Simulation summary

Calculations on a Co atom (in C3H2CoNO4; bonded to H, 3 C and N, and to Ru of the surface) of reacted Co(CO)3(NO) (turned into C3HCoNO4 (with H from the slab, on H and Ru)) on H/Ru(0001) (1 ML, fcc hollow) (coverage 0.99 per nm²) with RPBE ΔSCF on r2SCAN+rVV10 geometries (remark: its lab check passed, but had no case like this; its calibration, in a metal, may not carry over; other products may be lower; less sure for a transition metal in a compound) yield a core-level Co 2p3/2 binding energy (from the Fermi level, calibrated to one measured line) of 780.07 eV.
With HSE06, we obtain for interstitial H near the a-HfO2/a-InGa3Zn2O8 interface (1.4 Å into the amorphous InGa3Zn2O8 from interface 1, bonded to 1 O at charge +1, bonded to 1 In + 1 Zn at charge -1) (remark: one site in one model) a net spin moment (charge state 0) of 1 μB, a length of the H atom's shortest bond, to Hf (charge state 0) of 2.432 Å, an intrinsic atomic orbital (IAO) charge of the H atom (charge state 0) of 0.03 e and a largest Hirshfeld spin of one atom, on H (charge state 0) of 0.54 μB.
Calculations on wurtzite AlN with Mg on 16.7% of the cation sites and Si on 16.7% of the cation sites ((0001) film at +2% biaxial strain, one quasi-random Al32Mg8Si8N48 cell, single domain) with r2SCAN+rVV10 (remark: this method missed its lab check) yield a piezoelectric constant d33,f of a clamped film (along its normal) of 6.33 pm/V.
With r2SCAN, we obtain for Ce-doped polar orthorhombic HfO2 (Pca2₁) with Ce on 12.5% of cation sites (stress-free, one quasi-random Hf28Ce4O64 cell, uniform polarization reversal with the polar and spacer layers swapping roles) (remark: not checked against measurements) an energy of the reversed state relative to the start, with the dopants left in place of 6.2 meV per formula unit and a spontaneous polarization (half the charge switched along c) of 46.7 μC/cm².
With r2SCAN-D4//ωB97X-D3(BJ), we obtain for the product complex of the gas-phase ligand exchange AlF3 + Al(CH3)3 → Al(CH3)F2 + Al(CH3)2F (singlet) (remark: not checked against measurements) an enthalpy at 298 K relative to the separated reactants of -233.6 kJ/mol.
With transition-state theory on r2SCAN+rVV10, we obtain for the reaction Sn (second layer) + Si (top layer) → Sn (top layer) + Si (second layer) (direct exchange between the top two layers; the two bonded atoms swap places directly, with no adatom or vacancy to help) on bare Si(001)-2×1 surface (2.36 nm² cell) (remark: not checked against measurements; a bare dimer is flat rather than buckled in some state) a log10 of the rate constant of crossing the barrier in s⁻¹ (400 °C) of 5.0, a log10 of the rate constant of crossing the barrier in s⁻¹ (600 °C) of 7.0, a log10 of the rate constant of crossing the barrier in s⁻¹ (800 °C) of 8.2 and a log10 of the rate constant of crossing the barrier in s⁻¹ (1000 °C) of 9.0.
With r2SCAN ΔSCF on r2SCAN+rVV10 geometries, we obtain for a C atom (in C2H6N; bonded to 3 H and N; one of 2 alike) of the adsorbed product of the step Ti(NMe2)4 → Ti(NMe2)3* + NMe2* on O-covered Mo(110) (0.50 ML, threefold sites, 2×1) (coverage 0.89 per nm²) (remark: not checked against measurements; the product may have lower forms) a core-level C 1s binding-energy shift (relative to C bonded to 3 H and N in gaseous Ti(NMe2)4, after adding the adsorbate-free surface's work function) of -0.55 eV, an initial-state part of the C 1s shift (relative to C bonded to 3 H and N in gaseous Ti(NMe2)4, after adding the adsorbate-free surface's work function) of 1.59 eV and a final-state (screening) part of the C 1s shift (relative to C bonded to 3 H and N in gaseous Ti(NMe2)4, after adding the adsorbate-free surface's work function) of -2.14 eV.
With HSE06, we obtain for Li-Sc co-doped wurtzite ZnO with 4.17% Li and 4.17% Sc on the cation sites (stress-free, one quasi-random Zn44Li2Sc2O48 cell) (remark: this method missed its lab check) a calculated band gap (counting any defect levels) of 2.66 eV.
Calculations on the gas-phase dissociation BH2Me⁺ → BH2 + CH3⁺ with ωB97M-V//ωB97X-D3(BJ) (remark: not checked against measurements) yield a dissociation energy at 0 K of 3.49 eV.
With transition-state theory on HSE06-D3(BJ)//r2SCAN+rVV10, we obtain for the reaction O-H* + Ru(cymene)(chd) → O-Ru(chd)(cymene·H)* (Ru(cymene)(chd) = (1,3-cyclohexadiene)(p-cymene)ruthenium) on methylated amorphous SiO2 as a model for SiOCH, with 2.8 Si–CH3 nm⁻² and 1.4 OH nm⁻² (1.45 nm² cell, gas at 10 Pa) (remark: r2SCAN+rVV10 missed its lab check on sticking probabilities; a lower path may exist; one patch of a glass that a learned potential made; the slab may have a lower form; with estimated vibrations) a log10 of the rate constant of the reaction from the adsorbed state in s⁻¹ (250 °C) of -5.3.
With HSE06 on r2SCAN geometries, we obtain for an O atom (bonded to 2 In and 1 Ga; 3.44 Å from the defect) at an O vacancy holding one H (charge -1; as H on metal; the missing O was bonded to 3 Ga; nearest metals Ga at 1.9 Å, Ga at 2.4 Å, Ga at 2.5 Å, Ga at 2.7 Å and Zn at 3.4 Å) in amorphous InGaZnO4 cooled from the melt at 3 K/ps (remark: such values missed their lab check; a learned potential made the glass; it may ionize in a larger cell; metals trap two of the electrons, and in HSE06 such forms are almost never as stable as charge +1) a quadrupole coupling C_Q of ¹⁷O of -4.99 MHz.
Calculations on CH3N* → CH2N* + H* on the Si-terminated CoSi2(111) surface with r2SCAN+rVV10//rev-vdW-DF2 (remark: the same calculation in rev-vdW-DF2 missed its lab check) yield an activation barrier from the adsorbed reactant of 0.65 eV.
With r2SCAN, we obtain for the bcc-W(110)/B1-TiN(001)/bcc-W(110) trilayer with 4 atomic layers of TiN (listed from the bottom up, matched at 15:12:15 surface cells, strained by up to 2.2%, each crystal's close-packed rows turned from the last one's by 8° then 8°) (remark: an idealized interface) an interlayer spacing (between the TiN and the upper W) of 2.09 Å, a shortest N-W distance (between the TiN and the upper W) of 2.10 Å and a shortest Ti-W distance (between the TiN and the upper W) of 2.65 Å.
Calculations on the reaction HCOCl(g) + e⁻ → CHCl⁻(g) + O(g) with B2GP-PLYP-D3(BJ)//ωB97X-D3(BJ) (remark: not checked against measurements) yield a thermochemical threshold energy at 0 K of 6.51 eV.
Calculations on B on Si's site next to C on Si's site in β-Si3N4 (P63/m) (charge 0, spin 1/2, about C1 symmetry, nucleus: B with 4 N at 1.56 to 1.80 Å, part of the defect, 4.08 Å from the atom with the most spin) with HSE06 yield a quadrupole coupling eQVzz/h of ¹¹B of 1.61 MHz, a field-gradient asymmetry η of 0.12 and a net spin on the atom (in its Voronoi cell) of 0.000 electrons.
With harmonic transition-state theory on rev-vdW-DF2, we obtain for the transformation of surface-bound Hf(NH)I into surface-bound Hf(HI)N on the hafnium/nitrogen-terminated (100) face of HfN (remark: this method missed its lab check on barriers; the program warned about an electronic state) a log10 of the forward rate constant in s⁻¹ (200 °C) of -20.9, a log10 of the forward rate constant in s⁻¹ (300 °C) of -14.8, a log10 of the forward rate constant in s⁻¹ (400 °C) of -10.6 and a log10 of the backward rate constant in s⁻¹ (300 °C) of 10.8.